| crystal | symmetry | system | method | γ$_{surf}$ [J m-2] |
|---|---|---|---|---|
| LuTe$_{3}$ (lutetium tritelluride) | Cmcm, orthorhombic | (010) surface plane, terminated by 2 Te over Lu | r2SCAN+rVV10 | 0.2 |
| NaCl-type erbium phosphide(100) slab | - | terminated by ErP over ErP | DFT-r2SCAN | 0.9 |
| NiIrO4 | Cmmm | (110) surface, ending in half a plane of Ni over O | DFT-r2SCAN | 1.5 |
| GaGd$_{3}$O$_{6}$(010) slab | Cmc2$_{1}$, orthorhombic | terminated by 2 O over O | DFT-r2SCAN | 1.8 |
| Cr$_{3}$Si$_{4}$(101) slab | I4/mmm, tetragonal | terminated by Si over Cr, Si, Cr, Si and Cr | DFT-r2SCAN | 2.6 |
| La2W2O9 | P-1 | (010) surface, ending in W over 2 O | DFT-r2SCAN | 0.9 |
| celestine (SrSO4) | Pnma | (100) surface, ending in O over S, 2 O and Sr | DFT-r2SCAN | 0.8 |
| Tl$_{5}$Te$_{2}$Cl(110) slab | I4/mcm, tetragonal | terminated by a half layer of Tl$_{4}$Te$_{2}$ over 2 Tl | r2SCAN+rVV10 | 0.4 |